Computed values

[r2SCAN meta-GGA] amorphous 2:1:1 indium-gallium-zinc oxide, O atom (bonded to 2 In and 1 Ga; 2.02 Å from the defect) at two interstitial H from a split H2 (charge 0; as one H on metal and a hydroxyl; the metals nearest to either H are In at 1.7 Å, Zn at 2.5 Å, Ga at 2.6 Å, In at 2.6 Å and Ga at 3.0 Å) (remark: not checked against measurements; a learned potential made the glass; the structure isn't a minimum in HSE06; with the core hole its sign may differ): O 1s binding energy shift without final-state effects, relative to the O average in the defect-free film = -0.60 eV, ΔEB(O 1s, initial state) with respect to the same site in the defect-free cell = -0.31 eV
[r2SCAN meta-GGA] amorphous In-Zn oxide (In:Zn = 1:5), O atom (bonded to 2 In and 1 Zn; 3.15 Å from the defect) at an O vacancy (charge +2; the missing O was bonded to 2 In and 2 Zn; nearest metals In at 2.4 Å, In at 2.5 Å, Zn at 2.6 Å, Zn at 2.6 Å and Zn at 3.4 Å) (remark: not checked against measurements; a learned potential made the glass; without the cell's charged background, about 0.2 eV higher per unit of positive charge; with the core hole its sign may differ): O 1s binding energy shift without final-state effects, relative to the O average in the defect-free film = -0.24 eV, ΔEB(O 1s, initial state) with respect to the same site in the defect-free cell = 0.23 eV
[r2SCAN meta-GGA] non-crystalline In-Ga oxide of metal composition In:Ga = 3:1, O atom (bonded to 3 In and 1 Ga; 2.90 Å from the defect) at an O vacancy holding two H (charge 0; as two H on metals; the missing O was bonded to 4 In; nearest metals In at 2.2 Å, In at 2.2 Å, In at 2.2 Å, In at 2.4 Å and In at 3.7 Å) (remark: not checked against measurements; a learned potential made the glass; with the core hole its sign may differ): O 1s binding energy shift without final-state effects, relative to the O average in the defect-free film = 0.16 eV, ΔEB(O 1s, initial state) with respect to the same site in the defect-free cell = -0.07 eV
[r2SCAN meta-GGA] Ga2O3 (amorphous), O atom (bonded to 3 Ga; 2.43 Å from the defect) at an O vacancy with one H 2.1 Å away (charge -1; as H on metal; the missing O was bonded to 3 Ga; the metals nearest to the vacant site are Ga at 1.4 Å, Ga at 1.6 Å, Ga at 2.2 Å, Ga at 3.2 Å and Ga at 3.6 Å) (remark: not checked against measurements; a learned potential made the glass; metals trap two of the electrons; without the cell's charged background, about 0.2 eV higher per unit of positive charge; with the core hole its sign may differ): O 1s binding energy shift without final-state effects, relative to the O average in the defect-free film = 0.07 eV, ΔEB(O 1s, initial state) with respect to the same site in the defect-free cell = -0.58 eV
[r2SCAN meta-GGA] non-crystalline In-Ga oxide of metal composition In:Ga = 1:5, O atom (bonded to 1 In and 2 Ga; 2.56 Å from the defect) at an O vacancy (charge +2; the missing O was bonded to 3 Ga; nearest metals Ga at 2.1 Å, Ga at 2.3 Å, Ga at 2.7 Å, Ga at 2.7 Å and Ga at 3.8 Å) (remark: not checked against measurements; a learned potential made the glass; without the cell's charged background, about 0.2 eV higher per unit of positive charge; with the core hole its sign may differ): O 1s binding energy shift without final-state effects, relative to the O average in the defect-free film = -0.01 eV, ΔEB(O 1s, initial state) with respect to the same site in the defect-free cell = 0.45 eV
[r2SCAN meta-GGA] amorphous 1:3:6 indium-gallium-zinc oxide, O atom (bonded to 1 In and 3 Zn; 2.82 Å from the defect) at an O vacancy holding two H (charge 0; as two H on metals; the missing O was bonded to 4 Zn; nearest metals Zn at 1.8 Å, Zn at 2.1 Å, Zn at 2.4 Å, Zn at 2.8 Å and Ga at 3.4 Å) (remark: not checked against measurements; a learned potential made the glass; with the core hole its sign may differ): O 1s binding energy shift without final-state effects, relative to the O average in the defect-free film = -0.51 eV, ΔEB(O 1s, initial state) with respect to the same site in the defect-free cell = -0.02 eV
[r2SCAN meta-GGA] amorphous Ga-Zn oxide (Ga:Zn = 1:1), O atom (bonded to 2 Ga and 1 Zn; to 2 Ga and 2 Zn without the defect; 2.03 Å from the defect) at an O vacancy (charge +2; the missing O was bonded to 2 Ga and 1 Zn; nearest metals Zn at 1.6 Å, Ga at 2.2 Å, Ga at 2.6 Å, Zn at 3.2 Å and Ga at 3.3 Å) (remark: not checked against measurements; a learned potential made the glass; includes a lasting rearrangement of the glass; without the cell's charged background, about 0.2 eV higher per unit of positive charge; with the core hole its sign may differ): O 1s binding energy shift without final-state effects, relative to the O average in the defect-free film = 0.80 eV, ΔEB(O 1s, initial state) with respect to the same site in the defect-free cell = 0.46 eV
[r2SCAN meta-GGA] non-crystalline Ga-Zn oxide of metal composition Ga:Zn = 5:1, O atom (bonded to 3 Ga; 3.00 Å from the defect) at an O vacancy (charge +2; the missing O was bonded to 3 Ga; nearest metals Ga at 2.1 Å, Ga at 2.6 Å, Ga at 2.7 Å, Ga at 2.9 Å and Ga at 3.8 Å) (remark: not checked against measurements; a learned potential made the glass; includes a lasting rearrangement of the glass; without the cell's charged background, about 0.2 eV higher per unit of positive charge; with the core hole its sign may differ): O 1s binding energy shift without final-state effects, relative to the O average in the defect-free film = 0.32 eV, ΔEB(O 1s, initial state) with respect to the same site in the defect-free cell = 0.30 eV